formula & space group & functional & T_N (linear response) [K] \\
\hline
WCrO$_3$ & R-3 & r2SCAN linear response, Monte Carlo & 704 \\